Calculated properties

At the r2SCAN+rVV10 level, a neutral Sb atom on Si's site in clean Si(001)-2×1 with a top layer of P (2.36 nm² cell) (remark: a carrier lies partly on the slab's underside; includes a rearrangement of the surface) shows a mean length of the Sb atom's bonds to the host (in the third atomic layer (under a dimer row)) of 2.52 Å.